polar orthorhombic (Pca2_1) HfO2, Si on 3.12% of cation sites, uncompensated O vacancies on 3.12% of O sites, fully relaxed, one Hf31SiO62 SQS, uniform shift-across (SA) switching path through Pbcm, O passing through the cation planes; HSE06 on r2SCAN+rVV10 geometries (remark: not checked against measurements); polarization switching barrier: 194.2 meV per formula unit